Computed values

the gas-phase formation of Al(CH3CH2O)Cl2 and HCl from AlCl3 and CH3CH2OH by protonolysis was studied in PW6B95-D3(BJ)//ωB97X-D3(BJ), where its ΔH_rxn at 298 K equals 14.3 kJ mol⁻¹.

Within PBE0-D3(BJ)//ωB97X-D3(BJ), the gas-phase abstraction Sb(N(CH3)2)3 + OH → Sb(CH3NCH2)(N(CH3)2)2 + H2O is found to have a ΔH_rxn at 298 K of -115.7 kJ mol⁻¹.